HoSCl in Pmmn, No. 59, uniaxial [001] strain of +0.75% | rev-vdW-DF2 | longest distance from Ho to its first shell of neighbours: 2.739 Å | mean transverse strain: -0.081 %